Simulation summary

- amorphous phase of In-Ga-Zn-O with 1:2:1 cation stoichiometry, O atom (neighbours Ga at 1.84 Å (which has 4 O), In at 2.02 Å (4 O), In at 2.32 Å (6 O)), quenched, defect-free, sample ID 6, 1 eV broadening applied, energy calibrant: measured ZnO peak: r²SCAN with a full core hole (remark: such values missed their lab check; a learned potential made the glass) E_onset (O K-edge, σ = 0.25 Mb) 531.56 eV, center of gravity of the O K-edge absorption from 528 to 548 eV 538.52 eV, O K-edge XANES peak energy (peak 1 of 5) 533.0 eV, position of the 2nd of 5 oxygen K-edge absorption peaks 535.7 eV, energy position of peak 3 of 5 in the O K-edge absorption spectrum 537.5 eV, 4th peak energy in O K-XANES (of 5 peaks) 541.0 eV
- amorphous phase of In-Ga-Zn-O with 2:1:1 cation stoichiometry, O atom (neighbours Ga at 1.98 Å (which has 5 O), In at 2.11 Å (5 O), In at 2.20 Å (6 O), In at 2.32 Å (6 O)), quenched, defect-free, sample ID 8, 1 eV broadening applied, energy calibrant: measured ZnO peak: r²SCAN with half a core hole (remark: such values missed their lab check; a learned potential made the glass) E_onset (O K-edge, σ = 0.25 Mb) 531.72 eV, center of gravity of the O K-edge absorption from 528 to 548 eV 538.79 eV, O K-edge XANES peak energy (peak 1 of 2) 533.6 eV, position of the 2nd of 2 oxygen K-edge absorption peaks 539.6 eV
- amorphous phase of In-Ga-Zn-O with 1:1:2 cation stoichiometry, O atom (neighbours Zn at 1.86 Å (which has 3 O), Ga at 1.87 Å (4 O), Ga at 1.89 Å (4 O); 3.33 Å from the defect) at an O vacancy (charge +2; the missing O was bonded to 2 In and 1 Ga; nearest metals In at 2.3 Å, In at 2.3 Å, Ga at 3.2 Å, Ga at 3.3 Å and Ga at 3.3 Å), 1 eV line broadening, absolute energy scale set by the measured peak of ZnO: r²SCAN with a full core hole (remark: such values missed their lab check; a learned potential made the glass; includes a lasting rearrangement of the glass) E_onset (O K-edge, σ = 0.25 Mb) 532.39 eV, center of gravity of the O K-edge absorption from 528 to 548 eV 538.80 eV, O K-edge XANES peak energy (peak 1 of 4) 534.6 eV, position of the 2nd of 4 oxygen K-edge absorption peaks 537.9 eV, energy position of peak 3 of 4 in the O K-edge absorption spectrum 542.7 eV, 4th peak energy in O K-XANES (of 4 peaks) 545.8 eV
- In-Ga-O in the amorphous phase (In:Ga at. ratio 2:1), O atom (neighbours Ga at 1.86 Å (which has 5 O), Ga at 1.87 Å (6 O), In at 2.15 Å (6 O)), quenched, defect-free, sample ID 4, 1 eV broadening applied, energy calibrant: measured ZnO peak: LAK with a full core hole on r²SCAN geometries (remark: such values missed their lab check; a learned potential made the glass) E_onset (O K-edge, σ = 0.25 Mb) 532.04 eV, center of gravity of the O K-edge absorption from 528 to 548 eV 539.10 eV, O K-edge XANES peak energy (peak 1 of 2) 533.7 eV, position of the 2nd of 2 oxygen K-edge absorption peaks 541.4 eV
- Ga₂O₃ in the amorphous state, O atom (neighbours Ga at 1.84 Å (which has 4 O), Ga at 1.99 Å (4 O), Ga at 2.03 Å (5 O)), quenched, defect-free, sample ID 5, 1 eV broadening applied, energy calibrant: measured ZnO peak: LAK with a full core hole on r²SCAN geometries (remark: such values missed their lab check; a learned potential made the glass) E_onset (O K-edge, σ = 0.25 Mb) 532.20 eV, center of gravity of the O K-edge absorption from 528 to 548 eV 538.41 eV, O K-edge XANES peak energy (peak 1 of 2) 533.8 eV, position of the 2nd of 2 oxygen K-edge absorption peaks 538.6 eV
- Ga-Zn-O in the amorphous phase (Ga:Zn at. ratio 1:2), O atom (neighbours Zn at 1.97 Å (which has 4 O), Zn at 1.97 Å (4 O), Zn at 1.98 Å (4 O), Zn at 2.25 Å (4 O); 2.31 Å from the defect) at an O vacancy (charge 0; the missing O was bonded to 4 Zn; nearest metals Zn at 1.7 Å, Zn at 1.8 Å, Zn at 2.0 Å, Zn at 3.1 Å and Zn at 3.3 Å), 1 eV line broadening, absolute energy scale set by the measured peak of ZnO: r²SCAN with half a core hole (remark: such values missed their lab check; a learned potential made the glass) E_onset (O K-edge, σ = 0.25 Mb) 531.10 eV, center of gravity of the O K-edge absorption from 528 to 548 eV 538.36 eV, O K-edge XANES peak energy (peak 1 of 2) 535.5 eV, position of the 2nd of 2 oxygen K-edge absorption peaks 542.1 eV
- Ga-Zn-O in the amorphous phase (Ga:Zn at. ratio 5:1), O atom (neighbours Ga at 1.85 Å (which has 4 O), Ga at 1.88 Å (4 O), Ga at 1.93 Å (4 O); 2.43 Å from the defect) at an O vacancy (charge +2; the missing O was bonded to 3 Ga; nearest metals Ga at 2.0 Å, Ga at 2.1 Å, Ga at 2.7 Å, Ga at 2.7 Å and Zn at 3.2 Å), 1 eV line broadening, absolute energy scale set by the measured peak of ZnO: r²SCAN with half a core hole (remark: such values missed their lab check; a learned potential made the glass) E_onset (O K-edge, σ = 0.25 Mb) 532.84 eV, center of gravity of the O K-edge absorption from 528 to 548 eV 539.15 eV, O K-edge XANES peak energy (peak 1 of 2) 535.0 eV, position of the 2nd of 2 oxygen K-edge absorption peaks 538.0 eV
- Ga-Zn-O in the amorphous phase (Ga:Zn at. ratio 2:1), O atom (neighbours Ga at 1.84 Å (which has 4 O), Ga at 1.88 Å (5 O), Zn at 1.97 Å (4 O)), quenched, defect-free, sample ID 2, 1 eV broadening applied, energy calibrant: measured ZnO peak: r²SCAN with half a core hole (remark: such values missed their lab check; a learned potential made the glass) E_onset (O K-edge, σ = 0.25 Mb) 532.46 eV, center of gravity of the O K-edge absorption from 528 to 548 eV 539.17 eV, O K-edge XANES peak energy (peak 1 of 2) 536.2 eV, position of the 2nd of 2 oxygen K-edge absorption peaks 538.0 eV
- amorphous phase of In-Ga-Zn-O with 5:1:6 cation stoichiometry, O atom (neighbours Zn at 1.90 Å (which has 4 O), In at 2.13 Å (6 O), In at 2.17 Å (6 O), In at 2.40 Å (6 O)), quenched, defect-free, sample ID 7, 1 eV broadening applied, energy calibrant: measured ZnO peak: LAK with a full core hole on r²SCAN geometries (remark: such values missed their lab check; a learned potential made the glass) E_onset (O K-edge, σ = 0.25 Mb) 531.85 eV, center of gravity of the O K-edge absorption from 528 to 548 eV 538.25 eV, O K-edge XANES peak energy (peak 1 of 3) 534.1 eV, position of the 2nd of 3 oxygen K-edge absorption peaks 538.6 eV, energy position of peak 3 of 3 in the O K-edge absorption spectrum 545.3 eV
- In-Zn-O in the amorphous phase (In:Zn at. ratio 1:5), O atom (neighbours Zn at 1.90 Å (which has 4 O), Zn at 1.93 Å (4 O), Zn at 1.95 Å (4 O), Zn at 1.97 Å (4 O)), quenched, defect-free, sample ID 5, 1 eV broadening applied, energy calibrant: measured ZnO peak: LAK with a full core hole on r²SCAN geometries (remark: such values missed their lab check; a learned potential made the glass) E_onset (O K-edge, σ = 0.25 Mb) 532.27 eV, center of gravity of the O K-edge absorption from 528 to 548 eV 539.15 eV, O K-edge XANES peak energy (peak 1 of 3) 537.1 eV, position of the 2nd of 3 oxygen K-edge absorption peaks 543.8 eV, energy position of peak 3 of 3 in the O K-edge absorption spectrum 546.9 eV
- amorphous phase of In-Ga-Zn-O with 3:2:1 cation stoichiometry, O atom (of a hydroxyl; neighbours Zn at 1.97 Å (which has 5 O), Zn at 2.16 Å (4 O), In at 2.22 Å (6 O); H at 0.984 Å; 0.98 Å from the defect) at interstitial H (charge +1; as a hydroxyl; nearest metals Zn at 2.4 Å, In at 2.5 Å, Zn at 2.5 Å, Ga at 2.6 Å and Zn at 2.7 Å), 1 eV line broadening, absolute energy scale set by the measured peak of ZnO: r²SCAN with a full core hole (remark: such values missed their lab check; a learned potential made the glass) E_onset (O K-edge, σ = 0.25 Mb) 533.74 eV, center of gravity of the O K-edge absorption from 528 to 548 eV 539.38 eV, position of the only O K-edge absorption peak 537.8 eV
- In-Ga-O in the amorphous phase (In:Ga at. ratio 1:5), O atom (neighbours Ga at 1.84 Å (which has 4 O), Ga at 1.90 Å (5 O), Ga at 2.00 Å (5 O)), quenched, defect-free, sample ID 2, 1 eV broadening applied, energy calibrant: measured ZnO peak: LAK with a full core hole on r²SCAN geometries (remark: such values missed their lab check; a learned potential made the glass) E_onset (O K-edge, σ = 0.25 Mb) 532.85 eV, center of gravity of the O K-edge absorption from 528 to 548 eV 538.83 eV, O K-edge XANES peak energy (peak 1 of 2) 534.8 eV, position of the 2nd of 2 oxygen K-edge absorption peaks 537.9 eV
- In-Ga-O in the amorphous phase (In:Ga at. ratio 1:1), O atom (neighbours Ga at 1.93 Å (which has 6 O), In at 2.09 Å (5 O), In at 2.12 Å (6 O)), quenched, defect-free, sample ID 5, 1 eV broadening applied, energy calibrant: measured ZnO peak: r²SCAN with half a core hole (remark: such values missed their lab check; a learned potential made the glass) E_onset (O K-edge, σ = 0.25 Mb) 531.28 eV, center of gravity of the O K-edge absorption from 528 to 548 eV 538.65 eV, O K-edge XANES peak energy (peak 1 of 3) 533.3 eV, position of the 2nd of 3 oxygen K-edge absorption peaks 534.8 eV, energy position of peak 3 of 3 in the O K-edge absorption spectrum 541.3 eV
- In-Zn-O in the amorphous phase (In:Zn at. ratio 1:2), O atom (neighbours Zn at 2.00 Å (which has 4 O), In at 2.12 Å (5 O), In at 2.17 Å (5 O), In at 2.42 Å (6 O); 2.68 Å from the defect) at an O vacancy (charge +2; the missing O was bonded to 2 In and 2 Zn; nearest metals Zn at 2.2 Å, Zn at 2.7 Å, In at 2.8 Å, In at 3.0 Å and Zn at 3.1 Å), 1 eV line broadening, absolute energy scale set by the measured peak of ZnO: r²SCAN with a full core hole (remark: such values missed their lab check; a learned potential made the glass) E_onset (O K-edge, σ = 0.25 Mb) 531.11 eV, center of gravity of the O K-edge absorption from 528 to 548 eV 538.44 eV, O K-edge XANES peak energy (peak 1 of 3) 532.5 eV, position of the 2nd of 3 oxygen K-edge absorption peaks 535.5 eV, energy position of peak 3 of 3 in the O K-edge absorption spectrum 539.7 eV
- Ga-Zn-O in the amorphous phase (Ga:Zn at. ratio 1:5), mean spectrum of 8 random O atoms, quenched, defect-free, sample ID 1, 1 eV broadening applied, energy calibrant: measured ZnO peak: r²SCAN with a full core hole (remark: such values missed their lab check; a learned potential made the glass) E_onset (O K-edge, σ = 0.25 Mb) 532.44 eV, center of gravity of the O K-edge absorption from 528 to 548 eV 538.61 eV, position of the only O K-edge absorption peak 535.6 eV
- amorphous In-Ga-Zn oxide (In:Ga:Zn = 1:3:2), O atom (neighbours Ga at 1.85 Å (which has 4 O), Ga at 1.87 Å (4 O), In at 2.13 Å (5 O)), defect-free, quenched sample 7, 1 eV broadening, energy scale calibrated to ZnO's measured peak: r²SCAN with a full core hole (remark: such values missed their lab check; a learned potential made the glass) E_onset (O K-edge, σ = 0.25 Mb) 532.56 eV, center of gravity of the O K-edge absorption from 528 to 548 eV 538.77 eV, O K-edge XANES peak energy (peak 1 of 5) 534.1 eV, position of the 2nd of 5 oxygen K-edge absorption peaks 535.8 eV, energy position of peak 3 of 5 in the O K-edge absorption spectrum 537.8 eV, 4th peak energy in O K-XANES (of 5 peaks) 540.5 eV
- Ga-Zn-O in the amorphous phase (Ga:Zn at. ratio 1:1), O atom (neighbours Ga at 1.83 Å (which has 4 O), Ga at 1.85 Å (4 O), Zn at 2.05 Å (4 O)), quenched, defect-free, sample ID 3, 1 eV broadening applied, energy calibrant: measured ZnO peak: r²SCAN with half a core hole (remark: such values missed their lab check; a learned potential made the glass) E_onset (O K-edge, σ = 0.25 Mb) 532.81 eV, center of gravity of the O K-edge absorption from 528 to 548 eV 539.18 eV, O K-edge XANES peak energy (peak 1 of 2) 536.1 eV, position of the 2nd of 2 oxygen K-edge absorption peaks 538.0 eV
- amorphous phase of In-Ga-Zn-O with 3:1:1 cation stoichiometry, O atom (neighbours In at 2.09 Å (which has 6 O), In at 2.12 Å (6 O), In at 2.15 Å (6 O)), quenched, defect-free, sample ID 5, 1 eV broadening applied, energy calibrant: measured ZnO peak: r²SCAN with a full core hole (remark: such values missed their lab check; a learned potential made the glass) E_onset (O K-edge, σ = 0.25 Mb) 531.34 eV, center of gravity of the O K-edge absorption from 528 to 548 eV 538.24 eV, O K-edge XANES peak energy (peak 1 of 2) 533.0 eV, position of the 2nd of 2 oxygen K-edge absorption peaks 538.7 eV
- amorphous In-Ga oxide (In:Ga = 3:1), O atom (neighbours In at 2.07 Å (which has 6 O), In at 2.09 Å (6 O), In at 2.19 Å (6 O)), defect-free, quenched sample 8, 1 eV broadening, energy scale calibrated to ZnO's measured peak: r²SCAN with a full core hole (remark: such values missed their lab check; a learned potential made the glass) E_onset (O K-edge, σ = 0.25 Mb) 530.88 eV, center of gravity of the O K-edge absorption from 528 to 548 eV 538.39 eV, O K-edge XANES peak energy (peak 1 of 4) 532.5 eV, position of the 2nd of 4 oxygen K-edge absorption peaks 538.3 eV, energy position of peak 3 of 4 in the O K-edge absorption spectrum 544.6 eV, 4th peak energy in O K-XANES (of 4 peaks) 546.6 eV
- In-Zn-O in the amorphous phase (In:Zn at. ratio 1:1), O atom (neighbours Zn at 1.93 Å (which has 4 O), Zn at 2.05 Å (5 O), Zn at 2.05 Å (6 O), In at 2.12 Å (6 O)), quenched, defect-free, sample ID 6, 1 eV broadening applied, energy calibrant: measured ZnO peak: r²SCAN with half a core hole (remark: such values missed their lab check; a learned potential made the glass) E_onset (O K-edge, σ = 0.25 Mb) 531.76 eV, center of gravity of the O K-edge absorption from 528 to 548 eV 538.87 eV, O K-edge XANES peak energy (peak 1 of 2) 535.1 eV, position of the 2nd of 2 oxygen K-edge absorption peaks 538.3 eV
- a-InGaZnO₄ at a low density of 5.53 g/cm³, O atom (neighbours Zn at 1.91 Å (which has 4 O), In at 2.05 Å (4 O), In at 2.25 Å (6 O), In at 2.52 Å (6 O)), quenched, defect-free, sample ID 6, 1 eV broadening applied, energy calibrant: measured ZnO peak: LAK with a full core hole on r²SCAN geometries (remark: such values missed their lab check; a learned potential made the glass) E_onset (O K-edge, σ = 0.25 Mb) 531.30 eV, center of gravity of the O K-edge absorption from 528 to 548 eV 538.49 eV, O K-edge XANES peak energy (peak 1 of 4) 533.3 eV, position of the 2nd of 4 oxygen K-edge absorption peaks 535.0 eV, energy position of peak 3 of 4 in the O K-edge absorption spectrum 541.8 eV, 4th peak energy in O K-XANES (of 4 peaks) 544.2 eV
- amorphous In-Ga-Zn oxide (In:Ga:Zn = 2:2:1), mean spectrum of 8 random O atoms, defect-free, quenched sample 5, 1 eV broadening, energy scale calibrated to ZnO's measured peak: r²SCAN with half a core hole (remark: such values missed their lab check; a learned potential made the glass) E_onset (O K-edge, σ = 0.25 Mb) 531.95 eV, center of gravity of the O K-edge absorption from 528 to 548 eV 538.70 eV, position of the only O K-edge absorption peak 534.9 eV
- In₂O₃ in the amorphous state, O atom (neighbours In at 2.01 Å (which has 5 O), In at 2.08 Å (5 O), In at 2.09 Å (5 O); 2.44 Å from the defect) at an O vacancy (charge +2; the missing O was bonded to 3 In; nearest metals In at 2.1 Å, In at 2.2 Å, In at 2.4 Å, In at 2.8 Å and In at 3.3 Å), 1 eV line broadening, absolute energy scale set by the measured peak of ZnO: r²SCAN with half a core hole (remark: such values missed their lab check; a learned potential made the glass) E_onset (O K-edge, σ = 0.25 Mb) 530.96 eV, center of gravity of the O K-edge absorption from 528 to 548 eV 538.37 eV, O K-edge XANES peak energy (peak 1 of 5) 532.8 eV, position of the 2nd of 5 oxygen K-edge absorption peaks 535.8 eV, energy position of peak 3 of 5 in the O K-edge absorption spectrum 539.2 eV, 4th peak energy in O K-XANES (of 5 peaks) 541.2 eV
- amorphous In-Zn oxide (In:Zn = 2:1), O atom (neighbours Zn at 1.89 Å (which has 4 O), In at 2.16 Å (6 O), In at 2.21 Å (6 O)), defect-free, quenched sample 6, 1 eV broadening, energy scale calibrated to ZnO's measured peak: LAK with a full core hole on r²SCAN geometries (remark: such values missed their lab check; a learned potential made the glass) E_onset (O K-edge, σ = 0.25 Mb) 530.92 eV, center of gravity of the O K-edge absorption from 528 to 548 eV 538.37 eV, O K-edge XANES peak energy (peak 1 of 3) 532.8 eV, position of the 2nd of 3 oxygen K-edge absorption peaks 537.3 eV, energy position of peak 3 of 3 in the O K-edge absorption spectrum 541.6 eV